DFT results

## Y/P-codoped HfO2 in the antipolar Pbca phase, 9.38 cation% Y and 9.38 cation% P, stress-free, one quasi-random Hf26Y3P3O64 cell
DFT (LDA) results
remark: not checked against measurements
ΔE vs. monoclinic (P2_1/c): 47.4 meV per formula unit

## Al/P-codoped HfO2 in the antipolar Pbca phase, 6.25 cation% Al and 6.25 cation% P, stress-free, one quasi-random Hf28Al2P2O64 cell
DFT (LDA) results
remark: not checked against measurements
ΔE vs. monoclinic (P2_1/c): 83.7 meV per formula unit